α-Sr2CrO4 [#139] was studied in GGA-PBEsol, where its frontier d-band width W equals 2.20 eV, its t_max (frontier d bands) equals 0.243 eV and its spread in frontier d-orbital energies εd equals 0.16 eV. Within r2SCAN+D4, copper(II) chloride [#58] is found to have a magnetic moment of 0.00 Bohr magnetons per atom. TaNiAl [#63] was studied in r2SCAN+rVV10, where its density equals 10.74 g/cc, its energy above the convex hull of competing phases equals -1 meV atom⁻¹, its cohesive energy of the solid equals 6.15 eV per atom and its D(EF) equals 0.47 per eV per atom. Within HSE, Hg3TeS2 [C2] is found to have a calculated direct band gap of 1.38 eV. Within GGA-PBE, Cs2PtC2 [#164] is found to have a magnetic moment of 0.00 Bohr magnetons per atom. MnBrCl [#31] was studied in r2SCAN+U+rVV10, where its atomic volume equals 24.3 Å^3/atom. MnSI [#59] was studied in r2SCAN+rVV10, where its ΔEf equals -0.75 eV per atom. Within HSE, CoMnF4 [#65] is found to have a calculated band-gap energy of 4.70 eV. potassium dithioferrate [#15] was studied in GGA-PBE, where its ΔEf equals -0.63 eV per atom. Within HSE06 with spin-orbit coupling, LuAgF4 [#140] is found to have a calculated band-gap energy of 4.15 eV. Rb2HgNiCl6 [Fm-3m] was studied in r2SCAN+rVV10, where its energy above the convex hull of competing phases equals 40 meV atom⁻¹. Experimentally, ThB2O5 (monoclinic, C2/m) has a density of 5.502 g/cm³ (calculated from lattice constants, X-ray). ThB2O5 [#141] (spin-paired calculation) was studied in r²SCAN, where its density equals 5.23 g/cc and its cohesive energy of the solid equals 7.24 eV per atom.